First-principles data

| formula | system | method | remark | result |
|---|---|---|---|---|
| InGaZnO4 with an amorphous structure | O atom (bonded to 1 In, 1 Ga and 1 Zn; 2.84 Å from the defect) at an O vacancy holding one H (charge +1; as H on metal; the missing O was bonded to 2 In, 1 Ga and 1 Zn; nearest metals In at 2.0 Å, Zn at 2.1 Å, Ga at 2.2 Å, In at 2.8 Å and Zn at 3.2 Å) | LAK on r2SCAN geometries | such values missed their lab check; a learned potential made the glass | nuclear quadrupole coupling constant C_Q of ¹⁷O 4.47 MHz |
| amorphous In-Zn oxide (In:Zn = 1:1) | O atom (of a hydroxyl; neighbours Zn at 2.14 Å (which has 4 O), In at 2.19 Å (5 O), In at 2.23 Å (6 O); H at 1.022 Å; 1.02 Å from the defect) at interstitial H (charge -1; as a hydroxyl; nearest metals Zn at 2.5 Å, In at 2.6 Å, In at 2.7 Å, Zn at 2.8 Å and In at 2.8 Å) | DFT (r2SCAN) | such values missed their lab check; a learned potential made the glass; it may ionize in a larger cell; metals trap two of the electrons, and in HSE06 such forms are almost never as stable as charge +1; includes a lasting rearrangement of the glass | nuclear quadrupole coupling constant C_Q of ¹⁷O -2.66 MHz; quadrupole asymmetry parameter η 0.84 |
| In2O3 with an amorphous structure | O atom (bonded to 3 In; 3.47 Å from the defect) at interstitial H (charge -1; as a hydroxyl; nearest metals In at 2.6 Å, In at 2.7 Å, In at 2.7 Å, In at 2.8 Å and In at 2.9 Å) | HSE06 on r2SCAN geometries | such values missed their lab check; a learned potential made the glass; it may ionize in a larger cell; metals trap two of the electrons, and in HSE06 such forms are almost never as stable as charge +1 | nuclear quadrupole coupling constant C_Q of ¹⁷O 5.34 MHz |
| non-crystalline In–Ga–Zn oxide with [In]:[Ga]:[Zn] = 1:3:2 | O atom (bonded to 2 Ga and 1 Zn; 3.02 Å from the defect) at an O vacancy (charge +2; the missing O was bonded to 2 Ga and 1 Zn; nearest metals Ga at 2.3 Å, Zn at 2.7 Å, Ga at 3.2 Å, Ga at 3.4 Å and Zn at 3.5 Å) | LAK on r2SCAN geometries | such values missed their lab check; a learned potential made the glass | nuclear quadrupole coupling constant C_Q of ¹⁷O 4.63 MHz |
| non-crystalline In–Ga–Zn oxide with [In]:[Ga]:[Zn] = 2:1:2 | O atom (bonded to 1 In and 3 Zn; 2.92 Å from the defect) at an O vacancy (charge 0; the missing O was bonded to 1 In, 1 Ga and 1 Zn; nearest metals Zn at 1.7 Å, In at 1.8 Å, Ga at 2.4 Å, Zn at 2.9 Å and In at 3.2 Å) | HSE06 on r2SCAN geometries | such values missed their lab check; a learned potential made the glass | nuclear quadrupole coupling constant C_Q of ¹⁷O -2.47 MHz |
| amorphous In-Ga-Zn oxide (In:Ga:Zn = 2:2:1) | O atom (bonded to 2 In and 1 Ga at 1.89 to 2.12 Å), defect-free, quenched sample 6 | HSE06 on r2SCAN geometries | such values missed their lab check; a learned potential made the glass | nuclear quadrupole coupling constant C_Q of ¹⁷O 5.78 MHz |
| a-InZnO (In:Zn = 2:1) | O atom (bonded to 2 In and 2 Zn; 3.07 Å from the defect) at an O vacancy (charge 0; the missing O was bonded to 2 In and 2 Zn; nearest metals In at 1.7 Å, Zn at 2.2 Å, In at 2.4 Å, Zn at 2.6 Å and Zn at 3.3 Å) | LAK on r2SCAN geometries | such values missed their lab check; a learned potential made the glass; the sign means little, as η is near 1 | nuclear quadrupole coupling constant C_Q of ¹⁷O 0.82 MHz |
| non-crystalline In–Ga–Zn oxide with [In]:[Ga]:[Zn] = 1:1:4 | O atom (bonded to 1 In, 1 Ga and 2 Zn; 2.87 Å from the defect) at interstitial H (charge -1; as H on metal; nearest metals Ga at 1.5 Å, Ga at 2.3 Å, Zn at 2.5 Å, Zn at 3.0 Å and Ga at 3.1 Å) | DFT (r2SCAN) | such values missed their lab check; a learned potential made the glass; usually not the lowest form at this charge; the sign means little, as η is near 1 | nuclear quadrupole coupling constant C_Q of ¹⁷O -2.01 MHz; quadrupole asymmetry parameter η 0.90 |
| amorphous In-Ga oxide (In:Ga = 3:1) | O atom (of a hydroxyl; neighbours In at 2.08 Å (which has 6 O), In at 2.17 Å (6 O), In at 2.18 Å (6 O); H at 1.058 Å; 1.06 Å from the defect) at interstitial H (charge -1; as a hydroxyl; nearest metals Ga at 2.5 Å, Ga at 2.5 Å, In at 2.5 Å, In at 2.6 Å and In at 2.7 Å) | DFT (r2SCAN) | such values missed their lab check; a learned potential made the glass; metals trap two of the electrons, and in HSE06 such forms are almost never as stable as charge +1; the sign means little, as η is near 1 | nuclear quadrupole coupling constant C_Q of ¹⁷O 1.35 MHz; quadrupole asymmetry parameter η 0.64 |
| amorphous In-Ga-Zn oxide (In:Ga:Zn = 1:4:1) | O atom (bonded to 1 In and 2 Ga; 3.94 Å from the defect) at an O vacancy (charge +2; the missing O was bonded to 2 In and 1 Ga; nearest metals Ga at 2.2 Å, In at 2.5 Å, In at 2.6 Å, Ga at 3.1 Å and In at 3.4 Å) | DFT (r2SCAN) | such values missed their lab check; a learned potential made the glass | nuclear quadrupole coupling constant C_Q of ¹⁷O 5.11 MHz; quadrupole asymmetry parameter η 0.04 |